Calculated properties

the reaction Mo(CO)6* + O* → Mo(CO)5* + CO2* on Mo(110) by rev-vdW-DF2 (remark: a lower path, on which other bonds change too, may exist) => breaking Mo-C bond distance at the TS 3.30 Å, C···O distance in the TS geometry (bond making) 1.74 Å, modulus of the imaginary harmonic frequency of the transition structure on a rigid slab 382 1/cm, net adsorbate charge at the transition state from Bader analysis -3.27 e, E<sub>ZPE</sub>(TS) − E<sub>ZPE</sub>(IS) 0.00 eV